Calculated properties

[DFT-HSE06] Ba2AlNbO6 [Fm-3m] (remark: doubtful): CBM effective mass = 0.97 m_e
[DFT (LDA)] tetragonal BaPtZn₂Si [I4mm]: mean atomic volume = 19 Å³ per atom